Simulation summary

- amorphous Si$_3$N$_4$ film surface with NH$_2$ and NH site densities of 4.3 and 4.3 nm⁻², respectively, (ethylcyclopentadienyl)(pyrrolyl)ruthenium adsorbed on a full inhibitor layer of acetylacetone (enol) (bound by Hacac + NH2* → C5H7O2* + NH3; 3.4 per nm²), less one molecule per cell,, surface cell area 1.16 nm²: transition-state theory on rev-vdW-DF2//r²SCAN+rVV10 (remark: not checked against measurements; one patch of a glass that a learned potential made; the slab has a lower form; with estimated vibrations) molecular desorption activation energy from the local Arrhenius slope at 250 °C 0.61 eV, log10 of the molecular desorption rate constant in s⁻¹ at 150 °C 10.7, log10 of the molecular desorption rate constant in s⁻¹ at 250 °C 12.1, log10 of the molecular desorption rate constant in s⁻¹ at 350 °C 13.0
- an isolated pair of neutral S and V atoms, lowest electronic state found, head-on collision, by centre-of-mass energy: scalar-relativistic PBE0 (remark: not checked against measurements) minimum interatomic separation R$_{min}$ in a collision at 1 eV 1.566 Å, minimum interatomic separation R$_{min}$ in a collision at 3 eV 1.510 Å, minimum interatomic separation R$_{min}$ in a collision at 10 eV 1.374 Å, minimum interatomic separation R$_{min}$ in a collision at 30 eV 1.172 Å, minimum interatomic separation R$_{min}$ in a collision at 100 eV 0.915 Å, minimum interatomic separation R$_{min}$ in a collision at 300 eV 0.696 Å
- 4H-silicon carbide, Ta interstitial (Ta$_{\mathrm{i}}$), net magnetization 1 μB (q = +4), 0 μB (q = +3): HSE06 (remark: the same atoms are lower as another defect; an unsure charge correction; such values missed their lab check) PL band width W(0 K) for electron capture by the +4 state 0.33 eV
- Hg$_3$Li (P6$_3$/mmc, No. 194), at the r2SCAN equilibrium geometry: PBEsol ρ₀λ product along a (constant mean free path approximation) 14.8 ×10⁻¹⁶ Ω m², (ρ₀λ)_c, constant mean free path 10.3 ×10⁻¹⁶ Ω m², ρ·λ (constant-MFP model, with ρ taken as 3/Tr σ) 12.9 ×10⁻¹⁶ Ω m²
- clean (100) surface of silicon with p(2×2) ordering of buckled dimers, O atom (bonded to S, and to Si of the surface; one of 2 alike) of intact adsorbed SO2, θ = 0.85 nm⁻²: HSE06 ΔSCF on r²SCAN+rVV10 geometries (remark: not checked against measurements) ΔBE(O 1s) vs. O bonded to S in SO$_2$(g) -3.16 eV
- a free-standing (101) film of 5 cation layers cut from tetragonal (P42/nmc) Hf0.5Zr0.5O2, indexed on a 3.6 × 3.6 × 5.2 Å cell, Hf and Zr in alternate planes, with 3 HCl taken up on each face per 45 Å² cell: r²SCAN+rVV10 (remark: the same calculation in HSE06 missed its lab check; it may have no barrier to the lower form; sensitive to the arrangement of H; only metastable; the k-mesh can miss a band edge) ionisation energy from the bulk band edge (face with the higher vacuum level) 8.92 eV, ionisation energy I from bulk E$_v$ at the face with lower E$_{vac}$ 8.55 eV
- hexagonal lanthana, oxygen divacancy (Vac$_{\mathrm{O}}$–Vac$_{\mathrm{O}}$), charge +1, spin 1/2, on the O site with 6 La at a mean 2.73 Å and the O site with 4 La at a mean 2.39 Å, about Cs symmetry, nucleus: La with 6 O at 2.33 to 2.76 Å, 3.75 Å from the atom with the most spin: DD-PBE0 on HSE06 geometries (remark: hardly checked against measurements for such a metal; the orbital term is left out, and may be large; the isotropic part lacks core polarization) A$_{iso}$(¹³⁹La) -95.4 MHz, anisotropic ¹³⁹La hyperfine coupling constant b (A∥ = a + 2b) -9.35 MHz
- gas-phase dissociative electron attachment e⁻ + AlMeI2 → AlMeI⁻ + I: r²SCAN-D4//ωB97X-D3(BJ) (remark: not checked against measurements) thermochemical onset at 0 K 1.89 eV
- amorphous InGaZnO$_4$ with a low mass density of 5.24 g cm⁻³, O atom (neighbours Zn at 1.84 Å (which has 4 O), In at 2.09 Å (5 O), In at 2.14 Å (5 O); 2.79 Å from the defect) at an O vacancy (charge +2; the missing O was bonded to 1 Ga and 3 Zn; nearest metals Zn at 1.8 Å, Ga at 2.0 Å, Zn at 2.8 Å, Zn at 2.8 Å and In at 3.5 Å), broadening width 1 eV, energies corrected to reproduce the experimental peak in ZnO: r²SCAN with a full core hole (remark: not checked against measurements; a learned potential made the glass; includes a lasting rearrangement of the glass) O K-edge XAS peak cross-section (1st of 3 peaks) 1.15 Mb, O K-edge XAS peak cross-section (peak 2 of 3) 0.64 Mb, O K-edge XANES peak cross-section (peak 3 of 3) 0.58 Mb
- gas-phase dissociative ionization e⁻ + ZnMeF → ZnF⁺ + CH3 + 2 e⁻: B2GP-PLYP-D3(BJ)//ωB97X-D3(BJ) (remark: not checked against measurements) thermochemical onset at 0 K 12.61 eV
- alpha-quartz silica (P3$_2$21, No. 154), substitutional Nb impurity at the Si site (Nb$_{\mathrm{Si}}$), minimum-energy configuration at every charge state: HSE06 (remark: the supercell may bias an open shell's anisotropy; not checked against measurements) algebraically smallest eigenvalue of P$_{ij}$, the elastic dipole tensor, in the -1 charge state with E$_F$ at the valence-band edge (positive if the crystal expands) 1.0 eV, second-largest principal value of the elastic dipole tensor P$_{ij}$ at q = -1 with the Fermi level at the valence band edge (positive sign for expansion) 4.1 eV, highest principal component of the elastic dipole tensor, P$_{max}$ (charge state -1, Fermi level at the valence band maximum, positive for expansion of the host) 8.3 eV
- a free-standing (001) film of 6 cation layers cut from polar orthorhombic (Pca21) ZrO2, polar axis c, at +3% biaxial strain, with 1 × (OH⁻ added on the positive face and H⁺ added on the negative face) per 28 Å² cell: r²SCAN+rVV10 (remark: not checked against measurements) ΔE$_{bulk}$ of the parent crystal at the same strain vs. the strain-free m-phase (P21/c) 111.5 meV per cation